β-Ga2O3 (space group C2/m), C on O's site next to Mg on Ga's site, charge +2, spin 1/2, on the O site with 3 Ga at a mean 1.91 Å and the Ga site with 6 O at a mean 2.00 Å, about C1 symmetry, nucleus: Mg with 5 O at 1.95 to 2.11 Å, part of the defect, 3.64 Å from the atom with the most spin; PBEsol on HSE06 geometries; ²⁵Mg quadrupolar coupling constant C_Q: 12.4 MHz; integrated spin magnetization in the atom's Voronoi volume: 0.009 electrons
B1 magnesium monoxide, Re_Mg, charge +1, spin 1, about D4h symmetry, nucleus: Mg with 6 O at 2.06 to 2.15 Å, 3.02 Å from the atom with the most spin, mean of 8 alike; PBEsol on HSE06 geometries (remark: the sign means little, as η is near 1); ²⁵Mg quadrupolar coupling constant C_Q: -1.51 MHz